formula	symmetry	case	theory	result
LaLuO3	P3m1	-2% biaxial strain in the (0001) plane	DFT (PBEsol)	lattice constant a 3.673 Å; cell length c 6.009 Å; density 8.560 g/cc; average nearest-neighbor distance 2.265 Å; shortest La–neighbor distance in the first coordination shell 2.298 Å; first-shell La bond distance (max.) 2.647 Å
monoclinic Ag₅Cl₄Br	#12	(001) in-plane biaxial strain of -1.5%	DFT (PBEsol)	lattice constant a 12.66 Å; cell parameter along the b axis 3.835 Å; cell length c 9.732 Å; density 6.149 g/cc; average nearest-neighbor distance 2.702 Å; shortest Br–neighbor distance in the first coordination shell 2.795 Å